First-principles data

Task: estimate the HSE12+SOC result for triclinic HgPF<sub>6</sub>Br (space group P1).
Answer: calculated smallest direct gap 3.886 eV

Task: estimate the SCAN result for orthorhombic Mg<sub>3</sub>SSe<sub>2</sub> (space group Immm).
Answer: calculated smallest direct gap 2.623 eV

Task: estimate the DFT-LDA result for a (010) slab of orthorhombic InAlS<sub>2</sub> (space group Ima2) (18.0-Å-thick slab).
Answer: calculated smallest direct gap 1.598 eV

Task: estimate the HSE12 result for a two-dimensional crystal of monoclinic SnGeSe<sub>4</sub> (space group C2/c) (2-layer slab).
Answer: calculated smallest direct gap 1.325 eV

Task: estimate the HISS result for a two-dimensional crystal of monoclinic HfTiS<sub>4</sub> (space group C2/m) (2-layer slab).
Answer: calculated smallest direct gap 1.600 eV

Task: estimate the HSE06+D3(BJ) result for a two-dimensional crystal of monoclinic MoReS<sub>4</sub> (space group Cm) (2-layer slab).
Answer: calculated smallest direct gap 1.211 eV

Q: What does HSE06+D3(BJ) give for a sheet of YInSe3 (space group P3m1) (1 layer)?
A: The calculated smallest direct gap is 1.153 eV.

Q: What does HLE16 give for monoclinic Sn<sub>5</sub>SSe<sub>4</sub> (space group C2/m)?
A: The calculated smallest direct gap is 0.335 eV.

Q: What does GGA-PBEsol give for a (100) slab of tetragonal Ra<sub>2</sub>TeF<sub>2</sub> (space group I4/mmm) (8.9-Å-thick slab)?
A: The calculated smallest direct gap is 0.415 eV.

Q: What does HSE give for a (11-20) slab of hexagonal La<sub>2</sub>Ni<sub>2</sub>AsP (space group P-6m2) (4.1-Å-thick slab)?
A: The calculated smallest direct gap is 0.973 eV.

Q: What does HSE give for a film, in (001) orientation, of AgBS<sub>2</sub> (thickness t ≈ 9 Å (ordered-cell indices))?
A: The calculated smallest direct gap is 2.821 eV.

Q: What does HSE give for a (100) slab of tetragonal Pb<sub>4</sub>SnS<sub>5</sub> (space group I4/m) (9.3-Å-thick slab) (remark: doubtful: the cells may differ in a second way, such as a distortion that only some of them made, so their differences needn't come from the stated change)?
A: The calculated smallest direct gap is 1.614 eV.

Task: estimate the GGA-PBEsol result for the (110) surface of InSnI3 (space group C2/m) (8.6 Å film).
Answer: calculated smallest direct gap 1.821 eV

Q: What does MS-PBEl give for a (100) slab of monoclinic Pd<sub>2</sub>SeS<sub>3</sub> (space group P2<sub>1</sub>) (5.8-Å-thick slab)?
A: The calculated smallest direct gap is 1.152 eV.

Task: estimate the HSE result for a (010) slab of lithium azide (LiN<sub>3</sub>) (space group C2/m) (9.9-Å-thick slab).
Answer: calculated smallest direct gap 5.269 eV

Q: What does r²SCAN give for the (001) surface of Sc2MoO6 (space group P42/mnm) (9.3 Å film)?
A: The calculated smallest direct gap is 2.122 eV.